{"formula": "4H-SiC", "sg": "P63mc", "case": "interstitial H, 4H polytype, charge -1, C3v symmetry", "xc": "RPBE at r2SCAN's lattice", "average distance between the defect H and its 4 neighbouring Si atoms in a supercell of 96 lattice sites sampled at a single k-point [Å]": 1.813}
{"formula": "amorphous SiO2 with 4.1 OH per nm²", "case": "C atom (in C9H24HfN3; bonded to 2 H, N and C; one of 3 alike) of the adsorbed product of the step O-H* + Hf(NEtMe)4 → O-Hf(NEtMe)3* + HNEtMe, coverage 0.69 per nm²", "xc": "HSE06 ΔSCF on r2SCAN+rVV10 geometries", "remark": "not checked against measurements; one small patch, and a learned potential made the glass; the surface is metastable, as it has a lower form; the product may have lower forms", "C 1s binding energy shift relative to C bonded to 2 H, N and C in gas-phase Hf(NEtMe)4 [eV]": 0.31}
{"formula": "pristine Co(0001)", "case": "MoO2Cl2 adsorbed on a full inhibitor layer of acetic acid (bound by AcOH → C2H3O2* + ½ H2; 6.8 per nm²), supercell area 1.47 nm², p_gas = 10 Pa", "xc": "transition-state theory on r2SCAN+rVV10", "remark": "not checked against measurements; the adsorbed precursor is ionized, so this holds only at about one per cell; with estimated vibrations", "log10 of the equilibrium fractional coverage by the intact molecule at 400 °C, ignoring reactions": -7.5}
{"formula": "reduced-density amorphous InGaZnO₄ (ρ = 5.53 g cm⁻³)", "case": "Zn atom (bonded to 4 O at 1.87 to 2.15 Å), no defects, quench #7", "xc": "r2SCAN with semicore states", "remark": "such values missed their lab check; a learned potential made the glass", "nuclear quadrupole coupling constant C_Q of ⁶⁷Zn [MHz]": -32.5}
{"formula": "the reaction Al(N(CH3)2)Cl* → Al(N(CH3)2)* + Cl* on Al/Rh-terminated RhAl(110)", "xc": "harmonic transition-state theory on optB88-vdW//rev-vdW-DF2", "remark": "the same calculation in rev-vdW-DF2 missed its lab check on barriers", "base-10 logarithm of the forward reaction rate constant in s⁻¹ at 200 °C": 6.2, "base-10 logarithm of the forward reaction rate constant in s⁻¹ at 300 °C": 7.6, "base-10 logarithm of the forward reaction rate constant in s⁻¹ at 400 °C": 8.5, "log10 of the backward rate constant in site⁻¹ s⁻¹ at 300 °C and unit coverages": 11.2}
{"formula": "the Si vacancy on Ni/Si-terminated fluorite NiSi2(110)", "case": "ideal cut", "xc": "PBEsol + transition-state theory with r2SCAN vibrations", "remark": "the same calculation in r2SCAN missed its lab check on pure metals' adatoms; this ideal face wouldn't be stable in equilibrium", "log10 of the defect diffusion coefficient in cm²/s at 300 °C perpendicular to [-110]": -11.1}
{"formula": "bulk SiGe (F-43m) in which 3.12% of the silicon sites are occupied by antimony (impurity density 7.3×10²⁰ cm⁻³)", "case": "ordered alloy supercell, periodic charge-neutral doping, pristine r2SCAN lattice constants, SOC not included", "xc": "r2SCAN", "remark": "the same calculation in HSE06 missed its lab check", "computed dopant-induced band-gap change ΔE_g between host-derived band edges [eV]": -0.015}
{"formula": "pristine Ru(0001)", "case": "MoCl5 adsorbed on a full inhibitor layer of pyridine (bound by pyridine → pyridine*; 2.5 per nm²), 1.57 nm² supercell", "xc": "transition-state theory on rev-vdW-DF2//r2SCAN+rVV10", "remark": "not checked against measurements; with estimated vibrations", "Arrhenius E_a for molecular desorption at 400 °C [eV]": 1.52, "base-10 logarithm of the rate constant for desorption of the intact molecule in s⁻¹ at 250 °C": 4.0, "base-10 logarithm of the rate constant for desorption of the intact molecule in s⁻¹ at 400 °C": 7.2, "base-10 logarithm of the rate constant for desorption of the intact molecule in s⁻¹ at 550 °C": 9.3}
{"formula": "wz-CoO(0001) with 5.7 bridging OH nm⁻², as a model of the native oxide on cobalt", "case": "tetraisopropoxohafnium adsorbed, 1.40 nm² supercell", "xc": "transition-state theory on HSE06-D3(BJ)//r2SCAN+rVV10", "remark": "not checked against measurements; includes a rearrangement of the surface", "Arrhenius E_a for molecular desorption at 250 °C [eV]": 2.74, "base-10 logarithm of the rate constant for desorption of the intact molecule in s⁻¹ at 150 °C": -10.3, "base-10 logarithm of the rate constant for desorption of the intact molecule in s⁻¹ at 250 °C": -4.1, "base-10 logarithm of the rate constant for desorption of the intact molecule in s⁻¹ at 350 °C": 0.2, "base-10 logarithm of the rate constant for desorption of the intact molecule in s⁻¹ at 450 °C": 3.2}
{"formula": "slab model of the orthorhombic Pbcn Hf₀.₅Zr₀.₅O₂ (101) surface (free-standing, 5 cation layers)", "case": "hkl relative to a 4.9 Å × 5.7 Å × 5.2 Å cell, alternating Hf and Zr cation planes, unpassivated", "xc": "r2SCAN+rVV10", "remark": "not checked against measurements; it may have no barrier to the lower form; only metastable", "interlayer spacing between cation layers 1 and 2 (numbered from the surface with the higher vacuum level) [Å]": 1.266, "interlayer spacing between cation layers 2 and 3 (numbered from the surface with the higher vacuum level) [Å]": 2.031, "interlayer spacing between cation layers 3 and 4 (numbered from the surface with the higher vacuum level) [Å]": 1.851, "interlayer spacing between cation layers 4 and 5 (numbered from the surface with the higher vacuum level) [Å]": 1.554}
{"formula": "ZrO₂(-111) (monoclinic, hydroxylated, bridging OH at 4.5 nm⁻²)", "case": "O atom (in C5H7O2; bonded to C, and to Zr of the surface) of reacted acetylacetone (enol) (split into C5H7O2 (on Zr) and H (on O)), surface coverage 0.75 nm⁻²", "xc": "HSE06 ΔSCF on r2SCAN+rVV10 geometries", "remark": "its lab check passed, but had no case like this; other products may be lower", "O 1s core ionization energy (relative to the vacuum level of the surface with no adsorbate, calibrated using one experimental peak) [eV]": 536.19, "O 1s BE shift from the substrate signal [eV]": 1.56}
{"formula": "conversion of the ring species cyclo[CH(SiCl₃)CHCHCHCH]* to cyclo[CH(SiCl₂)CHCHCHCH]* with release of Cl* onto Co/Si-terminated CoSi₂(110)", "xc": "RPBE//rev-vdW-DF2", "remark": "not checked against measurements", "reaction energy at infinite separation of the adsorbed species [eV]": -0.47}
{"formula": "ruthenium monosilicide", "sg": "Pm-3m", "case": "Oᵢ", "xc": "LAK + defect scattering theory", "remark": "not checked against measurements; may not be converged with the cell's size", "dilute-limit defect resistivity per at.% [μΩ cm per at.%]": 13.3}
{"formula": "thermal ALD of Rh on Rh(211) from RhCp(CO)2, then N2H4", "case": "doses: 10 Pa for 2 s then 100 Pa for 10 s, with 5 s purges", "xc": "a mean-field microkinetic model on rev-vdW-DF2 (worse than guessing on published processes)", "remark": "this model missed its lab check; every site acts as a step edge in the model; the precursor already loosens a ligand as it lands; the model has no sink for the precursor's carbon, so any that stays limits growth; no growth of Rh, with solid C favoured; that may be false, as this functional puts deposition too far uphill", "net Rh atom uptake per ALD cycle at 100 °C [atoms/nm²]": 0.00}
{"formula": "(Zn, Ti)-codoped w-AlN with Zn on 4.17% and Ti on 4.17% of cation sites", "case": "zero pressure, single Al₄₄Zn₂Ti₂N₄₈ SQS realization, uniform (no nucleation or domain walls) switching through the layered hexagonal structure", "xc": "LDA", "remark": "the same calculation in r2SCAN+rVV10 missed its lab check; real films switch at far lower fields", "ideal coercive field from the steepest point of the switching energy profile, forward [MV/cm]": 25.0, "intrinsic E_c from the steepest slope of the path (backward) [MV/cm]": 24.7}
{"formula": "Cl-for-O substitution in amorphous In-Ga oxide with 1 In to every 1 Ga", "case": "O site, first coordination shell in the undefected structure: 2 Ga (1.84, 1.84 Å) + 1 In (2.18 Å)", "xc": "r2SCAN", "remark": "a learned potential made the glass; not checked against measurements; one site in one model; the ion has left its site, so it's more like an interstitial near a neutral vacancy", "(+1/−1) transition level below the conduction band [eV]": -0.81}
{"formula": "the gas-phase reaction AlMe2Br → AlMeBr + Me", "xc": "a collision-limit estimate on PBE0-D3(BJ)", "remark": "not checked against measurements", "upper bound on log10(k∞/s⁻¹) at 200 °C": -18.4, "upper bound on log10(k∞/s⁻¹) at 300 °C": -12.1, "upper bound on log10(k∞/s⁻¹) at 400 °C": -7.6}
{"formula": "amorphous oxide with a metal composition of In:Ga:Zn = 1:2:1", "case": "Zn atom (bonded to 4 O; 2.75 Å from the defect) at an O vacancy (charge 0; the missing O was bonded to 3 Ga; nearest metals Ga at 1.6 Å, Ga at 1.8 Å, Ga at 2.4 Å, Zn at 2.7 Å and Ga at 3.5 Å)", "xc": "LAK on r2SCAN geometries", "remark": "such values missed their lab check; a learned potential made the glass", "nuclear quadrupole coupling constant C_Q of ⁶⁷Zn [MHz]": 33.4}
{"formula": "elemental silicon", "case": "S_Si, q = +1, S = 1/2, no scattering by free electrons or holes", "xc": "PBEsol (partly with r2SCAN force constants) + T-matrix and Boltzmann transport", "remark": "the same calculation in r2SCAN missed its lab check on dopants that give free carriers; leaves out scattering by the defect's spin or reorientation; from a small supercell, whose images affect the defect strongly", "κ_L at 300 K with 1 × 10¹⁷ defects/cm³ [W/mK]": 131, "300 K lattice thermal conductivity at a defect density of 1E18 cm-3 [W/mK]": 129, "300 K lattice thermal conductivity at a defect density of 1E19 cm-3 [W/mK]": 115, "κ_latt(300 K) at a defect concentration of 1×10²⁰ cm⁻³ [W/mK]": 71.1}
{"formula": "amorphous HfO2 with 6.7 OH per nm²", "case": "reaction O-H* + Hf(MeCp)2Me(OMe) → O-Hf(MeCp)2Me* + MeOH (Hf(MeCp)2Me(OMe) = methoxo(methyl)bis(methylcyclopentadienyl)hafnium) at a full inhibitor layer of (dimethylamino)trimethylsilane (bound by SiMe3(NMe2) + H* → SiC3H9* + C2H7N; 2.5 per nm²), 1.19 nm² cell", "xc": "r2SCAN+rVV10", "remark": "not checked against measurements; a surface atom is drawn up, over an unknown barrier; one patch of a glass that a learned potential made", "ΔE_rxn (separated reactants → adsorbed products) [eV]": 1.37, "reaction energy between isolated reactants and isolated products [eV]": 1.35}
{"formula": "gaseous AlCl(SMe)", "case": "name: chloro(methanethiolato)aluminium", "xc": "binary-encounter-Bethe (BEB) theory on Hartree-Fock orbitals with an ωB97M-V threshold", "remark": "not checked against measurements", "peak electron-impact total ionization cross section (TICS) [Å²]": 12.8, "electron kinetic energy at the ionisation cross-section peak (E_peak) [eV]": 62}
{"formula": "TaN(100) (cubic, clean, distorted)", "case": "F atom (in F6Mo; bonded to Mo, and to Ta of the surface; one of 4 alike) of reacted MoF6 (split into F5Mo (on N and Ta) and F (on Ta)), surface coverage 0.65 nm⁻²", "xc": "r2SCAN ΔSCF on r2SCAN+rVV10 geometries", "remark": "not checked against measurements; the thin slab distorts; the surface is metastable, as it has a lower form; the slab is probably too thin, so it may be 0.4 eV off; other products may be lower", "F 1s CLS vs. Mo-bonded F in gas-phase MoF₆ (WF of the adsorbate-free surface added) [eV]": -5.13, "F 1s BE shift, initial-state part (adsorbate-free surface WF added, reference: F bonded to Mo in gas-phase MoF₆) [eV]": -2.89, "final-state relaxation contribution to the F 1s chemical shift from fluorine bonded to molybdenum in the free MoF₆ molecule, vacuum-referenced by adding the adsorbate-free surface's work function [eV]": -2.24}
{"formula": "bare TiN(100)", "case": "tetrakis(dimethylamido)molybdenum adsorbed on a full inhibitor layer of butanethiol (bound by BuSH → C4H9S* + ½ H2; 5.6 per nm²), 1.78 nm² cell", "xc": "r2SCAN+rVV10", "remark": "not checked against measurements; the reference layer relaxed to a lower form", "energy change on adsorption of the intact molecule (negative if bound) [eV]": -0.59}
{"formula": "amorphous indium zinc oxide with an atomic In:Zn ratio of 1:3", "case": "O atom (bonded to 2 In and 2 Zn; 3.62 Å from the defect) at interstitial H (charge -1; as a hydroxyl; nearest metals Zn at 2.4 Å, In at 2.5 Å, Zn at 2.6 Å, In at 2.6 Å and Zn at 2.8 Å)", "xc": "r2SCAN", "remark": "such values missed their lab check; a learned potential made the glass; metals trap two of the electrons, and in HSE06 such forms are almost never as stable as charge +1; includes a lasting rearrangement of the glass", "C_Q (e²qQ/h) of ¹⁷O [MHz]": 1.25, "EFG asymmetry parameter η": 0.56}
{"formula": "the aqueous half-reaction [Cu(NH3)3(H2O)2]²⁺ + e⁻ ⇌ [Cu(NH3)3]⁺ + 2 H2O", "xc": "ωB97M-V/C-PCM//B3LYP-D4 with no outer waters and a literature proton hydration energy", "remark": "the same calculation in ωB97M-V/SMD missed its lab check", "standard potential E° vs. SHE [V]": 0.70}
{"formula": "amorphous gallium zinc oxide with an atomic Ga:Zn ratio of 5:1", "case": "Ga atom (bonded to 4 O; 3.75 Å from the defect) at an O vacancy holding one H (charge -1; as H on metal; the missing O was bonded to 3 Ga; nearest metals Ga at 1.3 Å, Ga at 2.0 Å, Ga at 2.4 Å, Ga at 3.0 Å and Ga at 3.5 Å)", "xc": "r2SCAN", "remark": "such values missed their lab check; a learned potential made the glass; metals trap two of the electrons, and in HSE06 such forms are almost never as stable as charge +1", "quadrupole interaction constant C_Q of the ⁷¹Ga nucleus [MHz]": -8.5, "EFG asymmetry parameter η": 0.68}
{"formula": "the gas-phase reaction SiMe3(NHEt) → SiHMe3 + HN=CHMe", "xc": "PBE0-D3(BJ)", "remark": "not checked against measurements", "reaction enthalpy ΔH_r at T = 298 K [kJ/mol]": 151.9, "molar reaction entropy Δ_rS_m at 298 K and 1 bar [J/(mol K)]": 156}
{"formula": "normal near-interfacial Si-Si bond in a nitrided-SiO₂-on-Si structure ((001) orientation)", "case": "1.2 Å into the Si from interface 1, total charge +1, reaction: Si-H-Si → Si-Si + H on a nearby anion", "xc": "HISS + transition-state theory with a kT/h prefactor", "remark": "one path at one site in one model; not checked against measurements", "lg(k_f/s⁻¹), ZPE-corrected, at 125 °C": -15.7, "lg(k_f/s⁻¹), ZPE-corrected, at 400 °C": -3.8, "common logarithm of the zero-point-corrected back-reaction rate in s⁻¹ at 125 °C": -8.6, "common logarithm of the zero-point-corrected back-reaction rate in s⁻¹ at 400 °C": 0.4}
{"formula": "gallium monoarsenide", "case": "P_Ga, charge +2, atom: As with 1 P at 2.38 Å and 3 Ga at 2.53 Å, 2.4 Å from the defect", "xc": "r2SCAN ΔSCF", "remark": "such values missed their lab check; one k-point can split like atoms by about 0.3 eV", "As 3d core-level shift relative to the perfect crystal [eV]": 1.15, "As 3d initial-state CLS vs. defect-free bulk [eV]": 1.25, "screening contribution to the As 3d binding-energy shift with respect to the pristine crystal [eV]": -0.10}
{"formula": "the gas-phase dissociative electron attachment e⁻ + SiMe(SH) → Si(SH) + CH3⁻", "xc": "r2SCAN-D4//ωB97X-D3(BJ)", "remark": "not checked against measurements", "minimum energy thermochemically required for the reaction at 0 K [eV]": 2.95}
{"formula": "amorphous oxide with a metal composition of In:Ga:Zn = 3:1:1", "case": "O atom (bonded to 3 In and 1 Ga at 1.98 to 2.18 Å), no defects, quench #4", "xc": "r2SCAN", "remark": "such values missed their lab check; a learned potential made the glass", "C_Q (e²qQ/h) of ¹⁷O [MHz]": 1.74, "EFG asymmetry parameter η": 0.50}
{"formula": "the gas-phase reaction TaCl5 + H2 → TaHCl4 + HCl", "xc": "PBE0-D3(BJ)", "modulus of the imaginary harmonic frequency of the transition structure [cm-1]": 218, "interatomic distance of the breaking hydrogen-hydrogen bond in the transition structure [Å]": 1.170, "Ta-Cl distance of the breaking bond at the TS [Å]": 2.779, "forming Cl-H bond length in the transition state [Å]": 1.421, "forming Ta-H bond length in the transition state [Å]": 1.821}